At the r²SCAN level, a (10-10)-oriented surface of Ni6ZnAl8 intermetallic (R-3) (outermost layer Ni6ZnAl8, subsurface Ni6ZnAl8) shows a Ni surface-atom displacement along the outward normal, referenced to the slab center of -0.08 Å and a Zn surface-atom displacement along the outward normal, referenced to the slab center of 0.06 Å.

According to r²SCAN, the (001) surface of Ca2Fe7O11 (C2/m) (ending in half a plane of O over Fe and O) has an O surface-atom displacement along the outward normal, referenced to the slab center of -0.24 Å.

At the r²SCAN level, a (211)-oriented surface of holmium tungsten boride HoWB4 (Pbam) (outermost layer HoWB4, subsurface HoWB4) shows a Ho surface-atom displacement along the outward normal, referenced to the slab center of 0.00 Å and a W surface-atom displacement along the outward normal, referenced to the slab center of -0.17 Å.

At the r²SCAN level, a (101)-oriented surface of Sr2CuInO3S (P4/nmm) (outermost layer O, subsurface In) shows an O surface-atom displacement along the outward normal, referenced to the slab center of 0.04 Å.

At the r²SCAN level, a (100)-oriented surface of L10 NiPt (P4/mmm) (outermost layer half a plane of Ni, subsurface Pt) shows a Ni surface-atom displacement along the outward normal, referenced to the slab center of -0.28 Å.

According to r²SCAN, a (111)-oriented surface of scandium germanide ScGe (Cmcm) (outermost layer Ge, subsurface Sc) has a Ge surface-atom displacement along the outward normal, referenced to the slab center of 0.09 Å.

According to r²SCAN, a (10-1)-oriented surface of strontium lutetium iridium oxide Sr2LuIrO6 (P21/c) (outermost layer O, subsurface O and O) has an O surface-atom displacement along the outward normal, referenced to the slab center of -0.36 Å.

At the r²SCAN+rVV10 level, a (10-10)-oriented surface of rubidium selenide Rb2Se2 (P-62m) (outermost layer Rb, subsurface 2 Se, Rb and Rb2Se2) shows a Rb surface-atom displacement along the outward normal, referenced to the slab center of -0.08 Å.

At the r²SCAN level, a (100)-oriented surface of BaSc4Si5O17 (P21/m) (outermost layer 2 O, subsurface Sc2O7) shows an O surface-atom displacement along the outward normal, referenced to the slab center of 0.01 Å.

According to r²SCAN, a (10-1)-oriented surface of vanadium arsenide V4As3 (C2/m) (outermost layer As, subsurface V and VAs) has an As surface-atom displacement along the outward normal, referenced to the slab center of 0.10 Å.

According to r²SCAN, a (21-30)-oriented surface of wurtzite GaP (outermost layer GaP, subsurface GaP) has a Ga surface-atom displacement along the outward normal, referenced to the slab center of -0.48 Å and a P surface-atom displacement along the outward normal, referenced to the slab center of 0.16 Å.

According to r²SCAN, the (101) surface of ZnAlCrS4 (Imma) (ending in half a plane of Al over Zn) has an Al surface-atom displacement along the outward normal, referenced to the slab center of -0.68 Å.

According to r²SCAN, a (001)-oriented surface of Ag2SiS3 (P21/c) (outermost layer half a plane of Ag, subsurface 2 S, Ag, S, 2 Si, S, Ag, 2 S and 2 Ag) has an Ag surface-atom displacement along the outward normal, referenced to the slab center of -0.92 Å.

According to r²SCAN, a (100)-oriented surface of BaCaAg intermetallic (P21/c) (outermost layer Ba, subsurface Ag) has a Ba surface-atom displacement along the outward normal, referenced to the slab center of 0.10 Å.

At the r²SCAN+rVV10 level, a (111)-oriented surface of CaY2Se2S2 (P2/m) (outermost layer S, subsurface CaY2Se2) shows a S surface-atom displacement along the outward normal, referenced to the slab center of 0.35 Å.

At the r²SCAN+rVV10 level, a (11-20)-oriented surface of cadmium selenide CdSe (P63mc) (outermost layer CdSe, subsurface CdSe) shows a Cd surface-atom displacement along the outward normal, referenced to the slab center of -0.53 Å and a Se surface-atom displacement along the outward normal, referenced to the slab center of 0.20 Å.

At the r²SCAN level, a (110)-oriented surface of ceria (CeO2) (Fm-3m) (outermost layer half a plane of CeO2, subsurface CeO2) shows an O surface-atom displacement along the outward normal, referenced to the slab center of -0.10 Å and a Ce surface-atom displacement along the outward normal, referenced to the slab center of -0.24 Å.

According to r²SCAN, a (110)-oriented surface of RuAl6 intermetallic (Cmcm) (outermost layer Al, subsurface 2 Al) has an Al surface-atom displacement along the outward normal, referenced to the slab center of -0.14 Å.

According to r²SCAN, the (103) surface of YbOs2Si2 (I4/mmm) (ending in Os over Si) has an Os surface-atom displacement along the outward normal, referenced to the slab center of -0.13 Å.

At the r²SCAN level, the (110) surface of Ruddlesden-Popper Sr2TiO4 (I4/mmm) (ending in half a plane of O over Sr2TiO2) shows an O surface-atom displacement along the outward normal, referenced to the slab center of -0.28 Å.

According to r²SCAN+rVV10, a (010)-oriented surface of barium magnesium selenide BaMg2Se3 (Immm) (outermost layer BaMg2Se3, subsurface BaMg2Se3) has a Ba surface-atom displacement along the outward normal, referenced to the slab center of -0.27 Å and a Mg surface-atom displacement along the outward normal, referenced to the slab center of -0.11 Å.

At the r²SCAN level, a (001)-oriented surface of strontium calcium tin nitride SrCaSnN (Cmcm) (outermost layer SrCaSnN, subsurface SrCaSnN) shows a Sr surface-atom displacement along the outward normal, referenced to the slab center of 0.24 Å, a N surface-atom displacement along the outward normal, referenced to the slab center of -0.08 Å, a Ca surface-atom displacement along the outward normal, referenced to the slab center of -0.06 Å and a Sn surface-atom displacement along the outward normal, referenced to the slab center of 0.13 Å.

According to r²SCAN, a (111)-oriented surface of L12 YIn3 (outermost layer YIn3, subsurface YIn3) has an Y surface-atom displacement along the outward normal, referenced to the slab center of -0.12 Å and an In surface-atom displacement along the outward normal, referenced to the slab center of 0.21 Å.

According to r²SCAN, a (112)-oriented surface of barium hafnium oxide Ba3Hf2O7 (I4/mmm) (outermost layer Ba (out of BaO), subsurface O (out of BaO) and 2 O) has a Ba surface-atom displacement along the outward normal, referenced to the slab center of -0.30 Å.